Computed values

DFT-r2SCAN gives Ni_i at the P core of the perfect 60° dislocation in cubic GaP (F4̄3m) (Burgers vector 1/2⟨110⟩, line along ⟨110⟩, glide plane (111), core structure: glide set, with a 5/7 ring and a single period, one defect per 15.4 Å of line) (remark: this method missed its lab check in Si) a binding energy to the dislocation (positive = attractive) at a Fermi level 0.38 eV above the VBM of 1.69 eV and a binding energy to the dislocation (positive = attractive) at a Fermi level 1.11 eV above the VBM of 1.37 eV.
optB88-vdW//rev-vdW-DF2 predicts that the reaction Al(CH3)3Cl* → Al(CH3)2Cl* + CH3* on Al-terminated D023-ZrAl3(110) (remark: the same calculation in rev-vdW-DF2 missed its lab check) has a forward barrier E_a,fwd, referenced to the adsorbed reactant of 0.34 eV.
LAK on r2SCAN geometries predicts that a Zn atom (bonded to 4 O; 3.02 Å from the defect) at an O vacancy (charge +2; the missing O was bonded to 2 In and 1 Zn; nearest metals In at 2.1 Å, Zn at 2.4 Å, In at 3.0 Å, Zn at 3.0 Å and In at 3.2 Å) in amorphous In-Zn oxide (In:Zn = 2:1) (remark: such values missed their lab check; a learned potential made the glass; includes a lasting rearrangement of the glass) has a ⁶⁷Zn C_Q of 27.1 MHz.
DFT-r2SCAN predicts that interstitial Rh (Rhᵢ) diffusion in hexagonal WC (P6̄m2) has a Bader charge on Rh in the most stable configuration of -0.59 e, a magnetic moment of the rhodium atom in the minimum-energy configuration of 0 μB, a relaxation volume Ω_rel of the lowest-energy state of 21.7 Å3, a d_min(Rh-C) in the lowest-energy configuration of 1.90 Å and a d_min(Rh-W) in the lowest-energy configuration of 2.33 Å.